Simulation summary

crystal; symmetry; case; functional; remark; result
gas-phase ion-pair formation e⁻ + BH(tBu)2 → B(tBu)2⁺ + H⁻ + e⁻; -; -; r2SCAN-D4//ωB97X-D3(BJ); not checked against measurements; thermochemical reaction threshold ΔE(0 K) 9.05 eV
Ge (germanium); -; Bi(Ge)–C(Ge) complex, at the measured lattice, charge +1, atom: C with 3 Ge at 2.08 Å and 1 Bi at 2.39 Å, part of the defect; HSE06 ΔSCF on r2SCAN geometries; "such values missed their lab check; one k-point can split like atoms by about 0.3 eV"; C 1s binding energy minus that of carbon substituting for germanium in charge state 0 0.23 eV
amorphous In-Zn-O with In:Zn = 2:1; -; "In atom (bonded to 5 O; 2.98 Å from the defect) at interstitial H (charge -1; as H on metal; nearest metals In at 1.8 Å, Zn at 2.2 Å, Zn at 2.5 Å, In at 2.7 Å and In at 3.0 Å)"; DFT-r2SCAN; "such values missed their lab check, which had only other elements; a learned potential made the glass; usually not the lowest form at this charge; includes a lasting rearrangement of the glass"; "¹¹⁵In quadrupole coupling C_Q (eQV_zz/h) -164 MHz; EFG tensor asymmetry 0.75"
amorphous In-Ga-O with In:Ga = 1:1; -; Ga atom (bonded to 5 O at 1.84 to 2.18 Å), melt-quench model no. 8, without defects; HSE06 on r2SCAN geometries; "such values missed their lab check; a learned potential made the glass"; ⁷¹Ga quadrupole coupling C_Q (eQV_zz/h) 16.0 MHz
reactant complex (RC) for the ligand-exchange reaction MoH2Cl3 + AlH3 → MoH3Cl2 + AlH2Cl in the gas phase; -; doublet spin state; ωB97X-D3(BJ); -; "entropy relative to the separated reactants at 298 K and 1 bar -161.5 J/(mol K); Mo–Al bond length (additional bond between the reactants) 2.71 Å; order of the additional molybdenum-aluminum bond between the two reacting species from Mayer analysis 0.54; H–Al bond length (additional bond between the reactants) 1.71 Å; order of the additional hydrogen-aluminum bond between the two reacting species from Mayer analysis 0.46; Hirshfeld charge of the first reactant fragment -0.03 e"
restructured form of amorphous Al2O3 with OH, subsequently with OH swapped for Cl at 5.4/nm²; -; recoil ejection of AlCl2 from the surface, outward momentum normal to the surface imparted to the entire AlCl2 moiety, attached via 2 Al–O bonds with its Al lying 1.77 Å beneath the topmost atom, 1.11 nm² simulation cell, 0 K; r2SCAN+rVV10 on r2SCAN geometries; "not checked against measurements; a learned potential made the glass"; single-point removal energy of neutral AlCl2 with no geometry optimization 8.38 eV
ScAl; Pm-3m, no. 221; vacancy-assisted Sn migration, replacing aluminum, with an aluminum-site vacancy as its partner; DFT-r2SCAN; -; "QTAIM (Bader) net atomic charge of Sn at the saddle point -1.73 e; transition-state tin magnetic moment 0 μ_B; saddle-point relaxation volume 15.3 Å³; closest Sn-Sc contact in the saddle-point configuration 2.95 Å; closest Sn-Al contact in the saddle-point configuration 3.27 Å"
clean Si0.5Ge0.5(100)-p(2×2) with buckled dimers; -; "surface Si atom (bonded to 3 Si and Ge, and to Ru of the adsorbate; 1.7 Å below the adsorbate-free surface's top heavy atom) beside intact adsorbed Ru(EtCp)2, 0.82 nm⁻² coverage"; HSE06 ΔSCF on r2SCAN+rVV10 geometries; "its lab check passed, but had no case like this; one random arrangement of the alloy; partly dissociated, with a bond stretched by over 18%"; "Si 2p3/2 core-level binding energy (CLBE, from the surface's pre-adsorption vacuum level, aligned to one measured peak) 104.35 eV; XPS chemical shift of Si 2p3/2 from the substrate component 0.12 eV"
gas-phase abstraction Pt(MeCp)(CH3)3 + Br → Pt(cyclo[C(CH2)CHCHCHCH])(CH3)3 + HBr; -; -; transition-state theory with Eckart tunneling on r2SCAN-D4//ωB97X-D3(BJ); not checked against measurements; "log10 of the high-pressure-limit rate constant (cm³ molecule⁻¹ s⁻¹) at 100 °C -9.6; log10 of the high-pressure-limit rate constant (cm³ molecule⁻¹ s⁻¹) at 200 °C -9.7; log10 of the high-pressure-limit rate constant (cm³ molecule⁻¹ s⁻¹) at 300 °C -10.0; log10 of the high-pressure-limit rate constant (cm³ molecule⁻¹ s⁻¹) at 400 °C -10.2"
HfSiO4 (hafnium(IV) silicate); I4_1/amd, no. 141; Y(Hf)–Y(Hf) complex, most stable configuration of each charge state; DD-r2SCAN; "the supercell may bias an open shell's anisotropy; not checked against measurements"; "strain derivative of the defect formation energy, dE_f/dε, for biaxial tension in the (001) plane, q = -1, EF at the VBM -400 meV/%; rate of change of the formation energy with uniaxial-stress tensile strain along [100], q = -1, Fermi energy at the valence band edge, lowest value over orientations -212 meV/%; maximum strain derivative of the defect formation energy over orientations, uniaxial tension along [100], charge state -1, Fermi level at the VBM -167 meV/%"
SiO2(101) (α-cristobalite), 4.9 nm⁻² single silanols + 2.5 nm⁻² added HCl; -; one impact of a neutral 25 eV Ar atom, incident along the normal, aimed at a point 0.1 Å from the highest Si atom, on a line that passes 1.16 Å from H 0.5 Å above the top and 0.81 Å from O 0.1 Å below the top, slab at 0 K, depths below the host's highest atom, negative above it; r2SCAN molecular dynamics; one trajectory, not a mean; "depth of the projectile at t = 34.6 fs -0.60 Å; depth of the projectile at t = 44.6 fs -0.07 Å; depth of the projectile at t = 97.8 fs 0.02 Å; depth of the projectile at t = 158 fs -0.89 Å; depth of the projectile at t = 242.2 fs -2.59 Å; depth of the projectile at t = 305.1 fs -3.88 Å"
amorphous In-Ga oxide (In:Ga = 2:1); -; "O atom (bonded to 4 In; 3.86 Å from the defect) at interstitial H (charge -1; as a hydroxyl; nearest metals In at 2.5 Å, In at 2.6 Å, In at 2.7 Å, Ga at 2.8 Å and Ga at 3.1 Å)"; LAK on r2SCAN geometries; "such values missed their lab check; a learned potential made the glass; metals trap two of the electrons, and in HSE06 such forms are almost never as stable as charge +1; includes a lasting rearrangement of the glass"; nuclear quadrupole coupling constant C_Q of ¹⁷O 2.37 MHz
tungstenite (tungsten(IV) sulfide); P6_3/mmc, no. 194; N(S)–V(W) complex, 2H polytype, at the measured lattice, charge 0, Cs symmetry, local vibrational mode: the highest of 2; RPBE; -; vibrational frequency in the harmonic approximation 653 cm-1
Pt2Si (diplatinum silicide); I4/mmm, no. 139; free-standing wire, 0.63 nm across and running along [100],, Pt5Si3 per period, 8 atoms in total; DFT-r2SCAN; -; "fraction of bulk bonds broken in the ideal cut (bond cutoff 2.97 Å) 38 %; proportion of under-coordinated atoms in the unrelaxed, as-cut geometry 88 %"
gaseous GaBr3(py); -; name: tribromo(pyridine)gallium; G0W0@ωB97X-D3(BJ)//ωB97X-D3(BJ); not checked against measurements; "binding energy of occupied level 2 counted down from the HOMO, degenerate levels counted once 10.3 eV; binding energy of occupied level 3 counted down from the HOMO, degenerate levels counted once 10.6 eV; binding energy of occupied level 4 counted down from the HOMO, degenerate levels counted once 11.0 eV; binding energy of occupied level 5 counted down from the HOMO, degenerate levels counted once 11.4 eV; binding energy of occupied level 6 counted down from the HOMO, degenerate levels counted once 11.7 eV; binding energy of occupied level 7 counted down from the HOMO, degenerate levels counted once 12.2 eV"
ZrC; Fm-3m; dissolved W, rich limits set by the pure elements or spontaneous vacancies, ignoring other compounds; RPBE on r2SCAN geometries; "the same calculation in r2SCAN missed its lab check; this route is in doubt"; "equilibrium activation energy for diffusion by the Zr vacancy mechanism, relative to its most stable site (Zr-rich limit) 11.53 eV; equilibrium Ea for Zr-vacancy-assisted diffusion from the ground-state site, C-rich 10.65 eV"
ordered In0.125Al0.875N; Cm, no. 8; point defect B(N), ordered-alloy cell, site 2a, Al coordination number 4, mean interatomic distance to these Al atoms 1.94 Å; DD-RSH-CAM; -; "nearest-neighbour distance dNN of B (neighbour: N), charge +6 1.46 Å; off-center displacement of B (charge state +6) 2.29 Å"
bare Mo(110); -; band of the symmetric C-H stretch of CH3 bonded to Pt (one mode per cell) at the reacting site after the step Pt(MeCp)Me3 → Pt(MeCp)Me2* + Me*, 1.1 nm² cell; DFT-PBEsol; "other bonds also changed, which the equation doesn't show; the product may have lower forms"; average interatomic distance in the bonds that stretch 1.105 Å
TaSi2 (tantalum disilicide); P6_222, no. 180; free-standing wire, 0.59 nm across and running along [2-1-10],, Ta3Si6 per period, 9 atoms in total; DFT-r2SCAN; partly reconstructed from the ideal cut; "mean bond-length relaxation (d_relaxed − d_ideal)/d_ideal from the ideal cut 1.8 %; maximum internuclear distance across the wire 5.5 Å"
TiSi2 (titanium disilicide); Fddd, no. 70; random substitution of titanium by tungsten, concentration 19% on the titanium sublattice, 6.2 per 100 sites overall; DFT-PBEsol; -; "ρ_calc 5.24 g cm⁻³; relative volume difference from the pristine crystal with the same number of sites (uncertain by 0.5 percentage points or more) -0.9 %"
single Mo atom adsorbed at an A-type, square-microfaceted step of Au(111); -; -; RPBE; "the same calculation in r2SCAN+rVV10 missed its lab check on metal adatoms; the adatom is metastable, as it's lower once it enters or rearranges the surface"; adsorption energy of the adatom attached to the step from the lower terrace, free-atom reference (negative = bound) -2.887 eV
monolayer ZrS2 on a polar monolayer of α-In2Se3-type Ga2Se3; -; 1×1 on 1×1 cells, the polar layer strained to fit, as the polar layer's dipole switches from away from ZrS2 to toward it; rev-vdW-DF2; "not checked against measurements; rough, as the gap is nearly or fully closed"; Δ[φ(vacuum above) − φ(vacuum below)] 1.583 V
rock-salt PbSe; Fm-3m; S on Se's site, with the pure elements as reservoirs; rev-vdW-DF2 with HSE06 band edges; not checked against measurements; "formation energy (EF = Eg/2) -0.01 eV; stable charge state q at midgap EF 0.00 e"
dissociation of adsorbed Zn(C2H5)(acac) into adsorbed Zn(acac) and adsorbed C2H5 on Co(0001); -; acac: acetylacetonate; rev-vdW-DF2; "this method missed its lab check; a bond is so stretched that an adsorbate may be little more than its pieces"; barrier height from the adsorbed reactant to the transition state 0.32 eV
cubic SrTiO3 (Pm-3m) with Nb on 6.25% of the Ti sites (1.0×10²¹ cm⁻³); -; periodic array of neutral dopants, at the undoped r2SCAN lattice, no spin-orbit coupling; HSE06 on r2SCAN geometries; "not checked against measurements; forms that distort the whole host were lower"; εF − εc 0.186 eV
amorphous In-Zn oxide (In:Zn = 1:2); -; "O atom (bonded to 3 In and 1 Zn; 3.78 Å from the defect) at an O vacancy (charge +2; the missing O was bonded to 2 In and 2 Zn; nearest metals Zn at 2.2 Å, In at 2.5 Å, In at 2.6 Å, Zn at 2.7 Å and Zn at 3.1 Å)"; DFT-r2SCAN; "such values missed their lab check; a learned potential made the glass"; "nuclear quadrupole coupling constant C_Q of ¹⁷O -1.56 MHz; EFG tensor asymmetry 0.61"
interstitial C near the interface of nitrided SiO2 on the polar faces of 4H-SiC; -; 5.4 Å into the 4H-SiC from interface 2, the C face, (000-1), of 4H-SiC against nitrided SiO2, bonded to 1 C + 2 Si at charge +2, bonded to 4 Si at charge -2; HISS; "one site in one model; the same calculation in HSE06 missed its lab check"; "effective Hubbard correlation energy U of the defect at charge +1 0.78 eV; effective Hubbard correlation energy U of the defect at charge 0 1.51 eV"
GaN (gallium mononitride); F-43m, no. 216; shear plane (111), shear direction [1-10], remaining stresses zero; RPBE; -; "true (Cauchy) shear stress when sheared by 1.4% 1.04 GPa; true (Cauchy) shear stress when sheared by 3.5% 2.57 GPa; true (Cauchy) shear stress when sheared by 7% 5.03 GPa; true (Cauchy) shear stress when sheared by 10.5% 7.28 GPa; true (Cauchy) shear stress when sheared by 14% 9.27 GPa; true (Cauchy) shear stress when sheared by 17.5% 11.0 GPa"
amorphous oxide with a metal composition of In:Ga:Zn = 1:4:1; -; "Ga atom (bonded to 5 O; 3.44 Å from the defect) at an O vacancy (charge +2; the missing O was bonded to 1 In and 2 Ga; nearest metals Ga at 2.6 Å, In at 2.6 Å, Ga at 2.8 Å, Ga at 3.0 Å and Ga at 3.2 Å)"; DFT-r2SCAN; "such values missed their lab check; a learned potential made the glass; the sign means little, as η is near 1"; "⁷¹Ga quadrupole coupling C_Q (eQV_zz/h) -15.3 MHz; EFG tensor asymmetry 0.98"
dimerized Si(100) slab (2×1 reconstruction, one terminal H per dimer atom); -; band of the umbrella of CH3 bonded to O (3 modes per cell) at the reacting site after the step Si-H* + Hf(OMe)4 → Si-Hf(OMe)3* + MeOH, A_cell = 1.2 nm²; r2SCAN+rVV10; the product may have lower forms; "intensity-weighted band center in the harmonic approximation 1471 cm-1; vibrational wavenumber in the harmonic approximation with hydrogen exchanged for deuterium 1104 cm-1"
amorphous In-Ga-O with In:Ga = 1:2; -; "O atom (bonded to 2 In and 1 Ga; 2.90 Å from the defect) at an O vacancy (charge 0; the missing O was bonded to 2 In and 1 Ga; nearest metals Ga at 1.5 Å, In at 1.8 Å, In at 2.3 Å, Ga at 3.4 Å and Ga at 3.4 Å)"; DFT-r2SCAN; "such values missed their lab check; a learned potential made the glass"; "nuclear quadrupole coupling constant C_Q of ¹⁷O 4.99 MHz; EFG tensor asymmetry 0.46"
InGaZnO4 (indium gallium zinc oxide); P2/m, no. 10; Li(Zn)–Li(Zn) complex, no cation disorder, net spin moment per supercell 1 μB in charge state -1 and 0 μB in charge state -2; r2SCAN + one-dimensional multiphonon theory with HSE06 coupling; "the pair isn't bound at some charges; the carrier changes its orbital on the way; from an extrapolated curve; other routes probably dominate; such values missed their lab check badly, and real capture can be far faster"; direct nonradiative multiphonon hole capture cross section at room temperature, initial charge state -2 1.4e-17 cm²